Within LAK + Landauer transport, the bcc W Σ13(510)[001] symmetric tilt GB with B solute (interstitial, 3.91 solute atoms/nm²) (remark: the same calculation in r2SCAN missed its lab check on pure metals' clean boundaries; may not be converged) is found to have an increase in resistance-area product over the clean boundary of 0.159 fΩ m², a specific resistance of 1.02 fΩ m², a mean electron reflection probability of 44.1 % and a specific Landauer conductance (per unit area) of 0.4342 ×10¹⁵ S/m².
W at the (221)[1-10] Σ9 STGB of bcc Mo (substituted for Mo, areal solute concentration 3.36 atoms/nm²) was studied in LAK + Landauer transport (remark: the same calculation in r2SCAN missed its lab check on pure metals' clean boundaries; the solute hardly binds there; the solute's site lies off the boundary plane; may not be converged), where its increase in resistance-area product over the clean boundary equals -0.001 fΩ m², its specific resistance equals 0.943 fΩ m², its mean electron reflection probability equals 52.0 % and its specific Landauer conductance (per unit area) equals 0.5518 ×10¹⁵ S/m².
Ag at the Σ7 (0001) twist grain boundary in hcp Ru (substituting for Ru, 2.26 solute atoms per nm²) was studied in r²SCAN + Landauer transport (remark: this method missed its lab check on pure metals' clean boundaries; the solute changed the boundary's structure; may not be converged), where its increase in resistance-area product over the clean boundary equals 0.050 fΩ m², its specific resistance equals 0.677 fΩ m², its mean electron reflection probability equals 53.3 % and its specific Landauer conductance (per unit area) equals 0.7872 ×10¹⁵ S/m².
Within PBEsol + SOC + Landauer transport, Ru at the Σ5 (310)[001] symmetric tilt grain boundary in fcc Ir (substituting for Ir, 1.07 solute atoms per nm²) (remark: the same calculation in r2SCAN missed its lab check on pure metals' clean boundaries; may not be converged) is found to have an increase in resistance-area product over the clean boundary of 0.008 fΩ m², a specific resistance of 0.834 fΩ m², a mean electron reflection probability of 62.0 % and a specific Landauer conductance (per unit area) of 0.7427 ×10¹⁵ S/m².
Ti substituting for Al at the Σ11 (113)[1-10] symmetric tilt grain boundary of L1₂ Al3Sc (1.81 at/nm² of solute) was studied in PBEsol + Landauer transport (remark: the same calculation in r2SCAN missed its lab check on pure metals' clean boundaries; the functionals differ widely on the added resistance; what a magnetic solute adds depends strongly on the functional; the functionals differ on the solute's moment; may not be converged), where its increase in resistance-area product over the clean boundary equals -0.050 fΩ m², its specific resistance equals 1.66 fΩ m², its mean electron reflection probability equals 48.9 % and its specific Landauer conductance (per unit area) equals 0.2939 ×10¹⁵ S/m².
silicon incorporated on the aluminum sublattice at the Σ5 (210) symmetric tilt grain boundary about [001] in CsCl-type NiAl (5.45 at/nm² of solute) was studied in LAK + Landauer transport (remark: the same calculation in r2SCAN missed its lab check on pure metals' clean boundaries; may not be converged), where its increase in resistance-area product over the clean boundary equals 0.128 fΩ m², its specific resistance equals 0.979 fΩ m², its mean electron reflection probability equals 49.8 % and its specific Landauer conductance (per unit area) equals 0.5089 ×10¹⁵ S/m².
Within LAK + Landauer transport, Cu at the Σ3 (112)[1-10] symmetric tilt grain boundary in fcc Al (substituting for Al, 2.56 solute atoms per nm²) (remark: the same calculation in r2SCAN missed its lab check on pure metals' clean boundaries; the solute changed the boundary's structure; may not be converged) is found to have an increase in resistance-area product over the clean boundary of -0.005 fΩ m², a specific resistance of 0.346 fΩ m², a mean electron reflection probability of 32.4 % and a specific Landauer conductance (per unit area) of 0.9367 ×10¹⁵ S/m².
cobalt incorporated on the aluminum sublattice at the Σ5 (210) symmetric tilt grain boundary about [001] in CsCl-type RuAl (2.51 at/nm² of solute) was studied in r²SCAN + Landauer transport (remark: this method missed its lab check on pure metals' clean boundaries; the functionals differ widely on the added resistance; what a magnetic solute adds depends strongly on the functional; the functionals differ on the solute's moment; may not be converged), where its increase in resistance-area product over the clean boundary equals 0.24 fΩ m², its specific resistance equals 2.05 fΩ m², its mean electron reflection probability equals 73.3 % and its specific Landauer conductance (per unit area) equals 0.3574 ×10¹⁵ S/m².